Pt5Al3 (space group Pbam)
functional: r2SCAN
net magnetic moment μ: 0.0 Bohr magnetons per atom

BiCdI2 (space group R-3m)
functional: HSE06
calculated direct gap Eg^dir: 0.58 eV

K₃TaSe₄ (space group I4̄3m)
functional: r2SCAN+rVV10
net magnetic moment μ: 0.0 Bohr magnetons per atom

PtGeS (space group Pmn2₁)
functional: HSE06
calculated E_gap: 0.5 eV

ZnSnSe₂ (space group R3m)
functional: HSE06
calculated E_gap: 0.9 eV

Cs₂SrP₆ (space group P6/m), start: r²SCAN
functional: G₀W₀@r2SCAN
minimum direct gap from r²SCAN-based G₀W₀: 1.77 eV
ΔEg (direct minus fundamental, G0W0 from r²SCAN): 0.00 eV

CsBiMgSe₃ (space group Cmcm)
functional: r2SCAN+rVV10
net magnetic moment μ: 0.0 Bohr magnetons per atom

Sr₃MgGe₂O₈ (space group P2₁/c)
functional: r2SCAN
conduction-band effective mass: 0.42 m0

brannerite-type magnesium metavanadate (space group C2/m)
functional: HSE06
calculated direct gap Eg^dir: 4.17 eV

TiMo (space group Fd3̄m)
functional: PBE
volumetric mass density: 7.46 g/cm^3
energy relative to the most stable decomposition products: 25 meV atom⁻¹
cohesive energy of the solid: 5.86 eV/atom
Fermi-level density of states: 1.69 per eV per atom

HoNiB₄ (space group I4/mmm)
functional: r2SCAN
room-temperature resistivity: 32 μΩ·cm

LuScRh₂ (space group Fm3̄m)
functional: phonons alone in r2SCAN, at 300 K
electron mean free path λ at 300 K (r2SCAN): 46.4 nm

BiBr2F (space group Cmcm)
functional: r2SCAN+rVV10
min. optical phonon freq. (Γ point): -32 1/cm
frequency of the highest optical mode at the Γ point (LO–TO splitting included): 382 1/cm

NaTiO(PO₄) (space group Cc)
functional: at 0 K, r2SCAN
max. clamped EO coefficient rij: 56.13 pm/V
clamped (n³r)_max: 516.5 pm/V
maximum clamped n³r/ε (ε along the applied field): 17.15 pm/V

BaZn₄As₂ (space group Cmmm), spin polarization neglected
functional: r2SCAN
volume: 20 A^3/atom

Rb₄Au₇Sn₂ (space group R3̄m)
functional: r2SCAN
volumetric mass density: 8.22 g/cm^3
energy relative to the most stable decomposition products: -24 meV atom⁻¹
cohesive energy of the solid: 2.96 eV/atom
Fermi-level density of states: 0.25 per eV per atom